Calculated properties

formula	symmetry	case	method	remark	ΔEf [eV atom⁻¹]	measured
InTi3N	No. 12	-	r2SCAN-L	doubtful: it includes the strain energy of another functional's geometry	-0.88	-
Pd8Au2Te	C2/m	-	r2SCAN	-	-0.15	-
La6SbBi3As2	No. 5	-	r2SCAN	doubtful: it includes the strain energy of another functional's geometry	-1.49	-
BaH2TeO2F4	No. 31	-	HSE06	-	-2.18	-
PtIBrCl	No. 5	-	mBEEF	doubtful: it includes the strain energy of another functional's geometry	-0.40	-
Ta2HfSe6	No. 12	atomically thin sheet, 1L nanosheet	PET-OMAD-S (machine-learned potential)	doubtful: it includes the strain energy of another functional's geometry	-0.94	-
PdNbTe2	No. 14	-	SevenNet-l3i5 (machine-learned potential)	doubtful: it includes the strain energy of another functional's geometry	-0.45	-
YAl3O6	C2/c	-	r2SCAN	-	-3.45	-
K4RbCsO2Cl2	No. 83	-	HSE06	-	-1.39	-
HfB	Cmcm	-	PET-OMat-S (machine-learned potential)	-	-0.72	HfB (phase not stated): formation enthalpy -47 kcal/mol (298 K)
Sn4AuCu3Sr2	No. 1	-	PBEsol	-	-0.43	-
Hf3S3Se2Te	No. 8	atomically thin sheet, 1L nanosheet	LDA	doubtful: it includes the strain energy of another functional's geometry	-1.41	-
Zn4Ag3CuHf4Mg4	No. 215	-	PET-OMat-S (machine-learned potential)	-	-0.13	-
ordered Pt3Si0.25Ge0.75	No. 8	-	r2SCAN	-	-0.37	-
MoWS2Te2	No. 6	-	r2SCAN+D3(BJ)	-	-0.55	-
NiZrSi	No. 186	-	LDA	doubtful: it includes the strain energy of another functional's geometry	-0.90	-
Sr2SnO4	P42/ncm	-	N12	-	-2.36	-
Hg3Zn3Ni8Ge2	No. 38	-	PET-OMat-S (machine-learned potential)	-	0.01	-
PdCs2Te2	No. 55	-	MACE-MPA-0 (machine-learned potential)	-	-0.84	-
barium iridate (BaIrO3)	No. 15	-	PBEsol	-	-1.68	-
Sr3In3Sn2GeH3	R3	-	r2SCAN	-	-0.49	-
ordered In0.5Al0.5Se	No. 2	-	LDA	doubtful: it includes the strain energy of another functional's geometry	-0.65	-
Zn3Ti3N	No. 227	-	LDA	doubtful: it includes the strain energy of another functional's geometry	-0.87	-
Mo4ZrHf3Si4	No. 6	-	SevenNet-l3i5 (machine-learned potential)	-	-0.73	-